HgGaSSe, nanosheet / PBE / average DOS within approximately ±0.2 eV of the Fermi level 0.379 states/eV per atom